DFT results

crystal, symmetry, system, functional, remark, result
Fe2Pt, -, "(001)-oriented slab, ≈11-Å-thick layer", HSE06 hybrid DFT, -, workfunction 4.59 eV
Na2AuSb, Cmcm, "As substituting for Sb, 1 in 8", HSE06 hybrid DFT, doubtful: it includes the strain energy of another functional's geometry, substitutional energy -0.06 eV
SnO, P212121, "(010) surface, 13.6 Å film", r2SCAN+D3(BJ)-ATM, -, specific surface energy 0.64 J/m2
Ba2N2F, "C2/c, #15", "(010) facet, d_slab = 8.2 Å", BLYP, doubtful, calculated direct band gap 0.205 eV
SnSi4C, Imm2, "(100) surface, 7.1 Å film", PET-MAD-S 1.6 (machine-learned potential), -, specific surface energy 1.13 J/m2
Ca2MgNi2, "Immm, #71", "(100) facet, d_slab = 8.3 Å", OFR2, doubtful: it includes the strain energy of another functional's geometry, specific surface energy 0.99 J/m2
TiPt7, "I4/mmm, #139", "(100) facet, d_slab = 7.8 Å", DFT-LDA, -, calculated energy gap 0.00 eV
BaCuAs, "P213, #198", -, GGA-PBEsol, -, conduction-band effective mass 0.55 mₑ
Ga3Al2P2Sb3, Cm, -, r2SCAN meta-GGA, -, unit-cell parameter a 13.77 Å; length of lattice vector b 4.148 Å; lattice parameter c 10.14 Å; ρ 4.552 g/cm³; ⟨dNN⟩ 2.455 Å; conventional unit-cell parameter β 119.6 deg
SnHgS2, "P-1, #2", -, GGA-PBEsol, without LO-TO splitting, highest-frequency Γ mode without LO–TO splitting 291 1/cm
B4CO4, -, "(110)-oriented slab, slab thickness of about 12 Å, indexed in the ordered cell, O atoms nearest the surface replaced with S", HISS, -, EA 3.45 eV
wolframite-type InVO4, "P2/c, #13", "P_O (2-fold site), doped with 6.25% phosphorus", r2SCAN meta-GGA, -, unit-cell parameter a 4.841 Å; length of lattice vector b 6.070 Å; lattice parameter c 5.005 Å; mean dopant–nearest-neighbour distance 1.654 Å; volumetric strain based on volume per atom 10.12 %